First-principles data

Crystal	Space group	Theory	Remark	Formation energy [eV/atom]
Rh2Sn3Ge	Fmm2	TPSS	doubtful: it includes the strain energy of another functional's geometry	-0.4
Sn4Ge2SeTe5	P3m1	r2SCAN	-	-0.2
Zr4O	Pm-3m	HSE06	doubtful: it includes the strain energy of another functional's geometry	-1.1
NaHCl2	Pnnm	PBEsol	-	-1.2
MgSbAs	I212121	r2SCAN	-	-0.3
Rb2Zn2AsSb	P-6m2	r2SCAN	-	-0.5
Lu3Sb2S	P-3m1	r2SCAN	-	-1.5
Ca2IrNiO6	I4/m	HSE06	doubtful: the run may have ended in a false, metastable or unconverged electronic or spin state	-1.7
K4SnGeSe2Te2	Pm	r2SCAN	-	-0.9
SiCO4	C2221	TM	-	-1.8
Sn4S5	I4/m	HSE06	-	-0.3
K2NaLiZn2Se4	C222	r2SCAN	-	-1.2
NiAuIn4	P4/mmm	r2SCAN	-	-0.2
Ti2S3Se	Pm	vdW-DF-cx	-	-1.5
Zn5SSe3Te	Imm2	PET-OMat-S (machine-learned potential)	-	-0.7
SrGe4Se5	Immm	LDA	doubtful: it includes the strain energy of another functional's geometry	-0.5
TaPt2Se5Te	Cm	BEEF-vdW	-	-0.4
BiAlS3	P21/m	r²SCAN+rVV10	doubtful: it includes the strain energy of another functional's geometry	-0.9
Yb2AgRu3Si4	C222	PET-OMat-S (machine-learned potential)	-	-0.7
BaSrMo2O8	Pm	PBEsol	-	-2.5
WP4	C2/c	HSE06	-	-0.3
La2Au4Zn2GaSn	C222	PBEsol+D3(BJ)	doubtful: it includes the strain energy of another functional's geometry	-0.6
Cs4Rb2OTe2	C2/m	PBEsol	-	-1.0
Sr2PdPtSn6	Amm2	r2SCAN	-	-0.6